Computed values

Within r2SCAN+rVV10, a single Mo atom adsorbed on the Cu(110) surface at a biaxial tensile strain of 1.5% (remark: the adatom is metastable, as it's lower once it enters or rearranges the surface) is found to have an energy change on exchange with a surface atom of -0.421 eV. a single Co adatom on one layer of pseudomorphic Mo on Ta(110) was studied in r2SCAN+rVV10 (remark: the added element's arrangement is assumed), where its energy change on exchange with a surface atom equals 0.491 eV. Within r2SCAN+rVV10, an isolated Ru adatom on two pseudomorphic Ag layers grown on Ru(0001) (remark: the adatom is metastable, as it's lower once it enters or rearranges the surface; the added element's arrangement is assumed) is found to have an energy change on exchange with a surface atom of -1.219 eV.